Calculated properties

formula  symmetry  case  theory  remark  result
wolframite-type ScTaO4  -  (010) plane strained biaxially by +1.5%  SevenNet-0 (machine-learned potential)  without LO-TO splitting  highest-frequency Γ mode without LO–TO splitting 772 1/cm
hcp Co  P63/mmc  +3% shear, axes [1-100] and [0001]  EAM (force field)  -  wavenumber of the lowest-lying optical phonon at the Brillouin zone centre (negative if imaginary) 130.1 1/cm
InGa4PSb4  R3m  -  PET-OMat-S (machine-learned potential)  -  E_form -0.11 eV per atom
PbCdSn2Te4  Pmmm  -  GGA-PBEsol  -  G_VRH 24.11 GPa; VRH-averaged elastic modulus E 62.00 GPa; frequency of the highest optical mode at Γ in the computed cell 115.8 1/cm; Hill-averaged Poisson ratio 0.286; longitudinal wave velocity of the polycrystalline aggregate 3.330 km/s; polycrystalline transverse sound velocity 1.824 km/s
YAgO2  P63/mmc  -  GGA-PBEsol  without LO-TO splitting  highest-frequency Γ mode without LO–TO splitting 653 1/cm
CaSc2Cu3  P4/mmm  -  HSE12s  -  bulk modulus 61 GPa
In4BiSb3  I4mm  2 GPa  r²SCAN  -  volume 28.5 Å3/atom
ScSnIO6  P312  -  r²SCAN  doubtful  reciprocal of the direction-averaged inverse hole effective mass 0.583 m_0